Compound, Case, Functional, Shortest molybdenum-molybdenum bond from adsorbate to surface [Å], Nearest surface Mo distance from adsorbate C [Å], Nearest surface Mo distance from adsorbate O [Å], Nearest surface Mo distance from adsorbate N [Å], "r_max(Mo–C), adsorbate-internal bonds [Å]", Longest carbon-carbon bond length in the adsorbate [Å]
MoCp(CO)2(NO) adsorbed on Mo(321) precovered with 6.6 CO per nm², slab cell with a surface area of 1.67 nm², rev-vdW-DF2, 2.87, 2.16, 2.01, 2.10, 2.38, 1.43